{"formula": "Rb₄SSe", "sg": "P4/mmm", "xc": "r²SCAN", "mean electron mass [m_e]": 0.34}
{"formula": "BaTa₂O₆ (barium metatantalate)", "sg": "C2/m", "xc": "LDA", "mean electron mass [m_e]": 1.01}
{"formula": "Be₂SeS", "sg": "Imma", "xc": "PBEsol+D3(BJ)", "remark": "doubtful", "mean electron mass [m_e]": 0.52}
{"formula": "Ag₂CaSnCl₆", "sg": "R3", "xc": "PBEsol", "mean electron mass [m_e]": 1.71}